Calculated properties

With r2SCAN, we obtain for CaZn (Cmcm) a phonon-limited resistivity at 300 K along the best direction in r2SCAN of 11.39 μΩ cm.
Calculations on Os2HfAl (Fm-3m) with r2SCAN yield a phonon-limited resistivity at 300 K along the best direction in r2SCAN of 18.72 μΩ cm, a ratio of the highest to the lowest resistivity by direction in r2SCAN of 1, a phonon-limited resistivity at 77 K by Ziman's formula in r2SCAN of 3.05 μΩ cm, a rise of the phonon-limited resistivity with temperature at 300 K in r2SCAN of 0.36 % per K, a Drude lifetime of the electrons at 300 K in r2SCAN of 10.8 fs and a plasma energy in r2SCAN of 4.91 eV.